{"formula": "CdHg2TeSSe", "sg": "P21", "xc": "optB88-vdW", "remark": "doubtful: it includes the strain energy of another functional's geometry", "CdHg2S2Se–CdHg2Te2Se mixing energy (Cmc21 endmembers as reference) [meV/atom]": 4.454}